1. C4SbZr6 (Cmcm): r2SCAN small-sphere absorption in water over the 400–700 nm range 13 μm²/μm³, small-sphere absorption in water over the 700–1350 nm range 6.6 μm²/μm³